{"compound": "AlN(0001) fully capped at the top Al atoms by NH2 (three in four) and NH3 (one in four)", "system": "recoil ejection of NH3 from the surface, kick along the outward normal to the group NH3 as a whole, which has 1 N-Al bond to the surface and whose N lies 0.61 Å below the highest atom, 1.00 nm² cell at 0 K, one trajectory after a recoil of 2.618 eV", "method": "r2SCAN molecular dynamics", "remark": "may be off, as the trajectory didn't conserve energy well", "maximum atomic displacement in the slab as the NH3 clears the surface [Å]": 0.70}